First-principles data

Formula & Symmetry & Functional & Result \\
\hline
Ca-Mg-Sn compound Ca$_{8}$Mg$_{2}$Sn & Immm, No. 71 & r2SCAN meta-GGA & nearest neighbours (Ca–Sn) 3.24 Å; nearest neighbours (Ca–Mg) 3.49 Å; nearest neighbours (Ca–Ca) 3.60 Å \\
defect pyrochlore F$_{6}$Fe$_{2}$Rb & - & r2SCAN+U & nearest neighbours (Fe–F) 1.92 Å; nearest neighbours (Rb–F) 2.90 Å \\
Mg-Zr compound MgZr$_{5}$ & P4/mmm, No. 123 & r2SCAN meta-GGA & nearest neighbours (Mg–Mg) 3.17 Å; nearest neighbours (Zr–Zr) 3.17 Å \\
Ti-Mn-Pd compound Ti$_{2}$MnPd & P4/mmm, No. 123 & r2SCAN meta-GGA & nearest neighbours (Ti–Mn) 2.56 Å; nearest neighbours (Ti–Pd) 2.73 Å \\
V$_{2}$Ni$_{3}$Si (vanadium nickel silicide) & P6$_{3}$/mmc, No. 194 & r2SCAN meta-GGA & nearest neighbours (Ni–Si) 2.29 Å; nearest neighbours (V–V) 2.66 Å \\
Zr2IrSi2 & P4/mbm & r2SCAN meta-GGA & nearest neighbours (Si–Si) 2.40 Å; nearest neighbours (Ir–Si) 2.44 Å; nearest neighbours (Zr–Si) 2.74 Å \\
MgPd$_{5}$Si (magnesium palladium silicide) & P4/mmm, No. 123 & r2SCAN meta-GGA & nearest neighbours (Pd–Si) 2.43 Å; nearest neighbours (Mg–Pd) 2.80 Å \\
Hf-Pt-Cu compound HfPtCu & I4mm, No. 107 & r2SCAN meta-GGA & nearest neighbours (Hf–Cu) 2.73 Å; nearest neighbours (Pt–Cu) 2.76 Å \\
Sc-Mn compound ScMn$_{2}$ & Cmcm, No. 63 & r2SCAN meta-GGA & nearest neighbours (Mn–Mn) 2.55 Å; nearest neighbours (Sc–Mn) 2.95 Å \\
Sc-Ni-Rh compound Sc$_{4}$Ni$_{3}$Rh & Pmmm, No. 47 & r2SCAN meta-GGA & nearest neighbours (Sc–Ni) 2.71 Å; nearest neighbours (Sc–Rh) 2.74 Å \\
Pd-Pt-Au compound Pd$_{3}$PtAu$_{2}$ & P4/mmm, No. 123 & r2SCAN meta-GGA & nearest neighbours (Pd–Pt) 2.76 Å; nearest neighbours (Au–Au) 2.82 Å; nearest neighbours (Pd–Pd) 2.82 Å \\
MnIn2AlS6 & C2/c & r2SCAN meta-GGA & nearest neighbours (Mn–S) 2.36 Å; nearest neighbours (Al–S) 2.38 Å; nearest neighbours (In–S) 2.44 Å \\
AuCl$_{2}$IRb$_{4}$ & P2/m, No. 10 & r2SCAN+rVV10 & nearest neighbours (Rb–Cl) 3.27 Å; nearest neighbours (Rb–Au) 3.48 Å; nearest neighbours (Rb–I) 3.55 Å \\
Ba4Rh & Cmmm & r2SCAN+rVV10 & nearest neighbours (Ba–Rh) 2.96 Å \\
Ca-Ni-Ga compound Ca$_{3}$Ni$_{7}$Ga$_{2}$ & R-3m, No. 166 & r2SCAN meta-GGA & nearest neighbours (Ni–Ga) 2.40 Å; nearest neighbours (Ni–Ni) 2.48 Å; nearest neighbours (Ca–Ni) 2.94 Å; nearest neighbours (Ca–Ga) 2.98 Å \\
Cs$_{2}$PuBr$_{4}$ (cesium plutonium bromide) & I4/mmm, No. 139 & r2SCAN+rVV10 & nearest neighbours (Pu–Br) 2.90 Å; nearest neighbours (Cs–Br) 3.53 Å \\